Calculated properties

DFT-HSE06 run on tetragonal Li₂BaSnO₄ [I4̄2m, no. 121] finished: energy of formation = -2.11 eV/atom
DFT-r2SCAN run on monoclinic Ca₅MgTe₅S [Cm, no. 8], +1.5% biaxial strain in the (100) plane, other dimensions held finished: hole mass (harmonic mean over directions) = 0.438 m_e, energy relative to the unstrained cell = 3.820 meV/atom, mean in-plane stress, positive in tension = 1.378 GPa